We ran HISS on NbRh [P4/mmm] (+2.4% shear strain between [100] and [001]) and found that its lowest optical phonon at the zone centre (negative if imaginary) is 160.3 cm⁻¹.

We ran DFT-PBEsol on Pt3Se8 [R-3] (remark: without LO-TO splitting) and found that its highest zone-center phonon is 216 cm⁻¹.